First-principles data

Calculations on Sc3In2N5 (I4/mmm) with DFT (PBE) yield a volume per atom of 12.1 Å3/atom.